According to CCSD(T)//PBE0-D3(BJ), the gas-phase reaction AlFI2 → AlF + I2 (remark: not checked against measurements) has a molar reaction enthalpy at 298 K of 331.2 kJ/mol.
According to PBE0-D3(BJ), the gas-phase reaction Ru(EtCp)Et(CO)2 + NH3 → Ru(EtCp)(NH2)(CO)2 + C2H6 (remark: not checked against measurements) has an enthalpy change of the reaction at 298 K of 15.4 kJ/mol and a molar reaction entropy Δ_rS_m at 298 K and 1 bar of 12 J/(mol K).
At the r2SCAN-D4//ωB97X-D3(BJ) level, the gas-phase ligand exchange Cu(Me-amd) + Al(CH3)3 → Cu(CH3) + Al(Me-amd)(CH3)2 (Me-amd: N,N'-dimethylacetamidinate) (remark: not checked against measurements) shows a ΔH of reaction at 298 K of -134.7 kJ/mol.
At the r2SCAN-D4//PBE0-D3(BJ) level, the gas-phase reaction SiCl3(NMe2) → SiHCl3 + MeN=CH2 (remark: not checked against measurements) shows an enthalpy change of the reaction at 298 K of 168.9 kJ/mol.
At the r2SCAN-D4//PBE0-D3(BJ) level, the gas-phase reaction Pb(NEt2)4 → PbH(NEt2)3 + EtN=CHMe (remark: not checked against measurements) shows an enthalpy change of the reaction at 298 K of 59.0 kJ/mol.
According to r2SCAN-D4//ωB97X-D3(BJ), the homogeneous gas reaction in which ZrCl$_{4}$ and AlH$_{3}$ swap ligands to yield ZrHCl$_{3}$ and AlH$_{2}$Cl (remark: not checked against measurements) has a ΔH of reaction at 298 K of 39.7 kJ/mol.
At the PW6B95-D3(BJ)//ωB97X-D3(BJ) level, the bimolecular gas-phase abstraction step CH$_{3}$ + TaCl$_{5}$ → CH$_{3}$Cl + TaCl$_{4}$ (remark: the same calculation in ωB97M-V missed its lab check on transition metals' reaction enthalpies; strong spin-orbit coupling is left out) shows a ΔH of reaction at 298 K of -0.6 kJ/mol.
At the CCSD(T)//PBE0-D3(BJ) level, the gas-phase reaction Ni(Me-amd)2 → Ni(Me-amd)(CH3) + CH3NCNCH3 (Me-amd: N,N'-dimethylacetamidinate) (remark: not checked against measurements; the program warned about an electronic state; a ground state's spin is unsure) shows a molar reaction enthalpy at 298 K of 271.8 kJ/mol.
According to r2SCAN-D4//ωB97X-D3(BJ), the gas-phase reaction SiCl3(CH2CH2CH3) + Si(NH2)4 → Si(NH2)3(NHSiCl2(CH2CH2CH3)) + HCl (second reactant: a molecular model of an amino group; surface modeled: silicon nitride) (remark: not checked against measurements) has a ΔH of reaction at 298 K of 7.4 kJ/mol.
At the ωB97M-V//PBE0-D3(BJ) level, the gas-phase reaction Co(acac)(C2H4)2 + H2 → CoH(C2H4)2 + Hacac (acac: acetylacetonato) (remark: not checked against measurements; a ground state's spin is unsure) shows an enthalpy change of the reaction at 298 K of 142.1 kJ/mol, a Gibbs energy change on reaction at 298 K and 1 bar of 121 kJ/mol, a Gibbs energy change on reaction at 500 K and 1 bar of 104 kJ/mol and a Gibbs energy change on reaction at 700 K and 1 bar of 89 kJ/mol.
At the ωB97M-V//ωB97X-D3(BJ) level, the gas-phase protolysis Ir(EtCp)(cod) + HCl → Ir(cod)Cl + EtCpH (EtCpH: 1-ethylcyclopentadiene, cod: 1,5-cyclooctadiene) (remark: this method missed its lab check on transition metals' reaction enthalpies) shows a ΔH of reaction at 298 K of 116.3 kJ/mol, a reaction free energy ΔG at 100 °C and 1 bar of 93.1 kJ/mol, a reaction free energy ΔG at 200 °C and 1 bar of 86.8 kJ/mol, a reaction free energy ΔG at 300 °C and 1 bar of 80.6 kJ/mol and a reaction free energy ΔG at 400 °C and 1 bar of 74.6 kJ/mol.
According to r2SCAN-D4//PBE0-D3(BJ), the gas-phase reaction SiF2(CH3)2 → SiF(CH2)(CH3) + HF (remark: not checked against measurements) has a molar reaction enthalpy at 298 K of 397.0 kJ/mol.
At the r2SCAN-D4//ωB97X-D3(BJ) level, the gas-phase protolysis Ni(CH2CHCH2)Cp + CH3OH → Ni(CH2CHCH2)(CH3O) + CpH (remark: the same calculation in ωB97M-V missed its lab check on transition metals' reaction enthalpies) shows a ΔH of reaction at 298 K of 133.2 kJ/mol.
According to PBE0-D3(BJ), the gas-phase reaction Ir(MeCp)(cod) → Ir(cyclo[CH2CH2CHCHCH2CHCHCH])(MeCp) + H (cod: 1,5-cyclooctadiene) (remark: not checked against measurements) has a molar reaction enthalpy at 298 K of 367.9 kJ/mol and a ΔrS at 298 K, 1 bar of 123 J/(mol K).
According to PW6B95-D3(BJ)//ωB97X-D3(BJ), gas-phase H$_{2}$O activation by Rh(CH$_{2}$CHCH$_{2}$)(CO) through oxidative addition to yield RhH(CH$_{2}$CHCH$_{2}$)(OH)(CO) (remark: the same calculation in ωB97M-V missed its lab check on transition metals' reaction enthalpies) has a ΔH of reaction at 298 K of 24.6 kJ/mol.
At the r2SCAN-D4//ωB97X-D3(BJ) level, the protolytic elimination of HCl from RhCl(CO)$_{2}$ + CH$_{3}$OH to form Rh(CH$_{3}$O)(CO)$_{2}$ in the gas phase (remark: the same calculation in ωB97M-V missed its lab check on transition metals' reaction enthalpies) shows a ΔH of reaction at 298 K of 64.5 kJ/mol.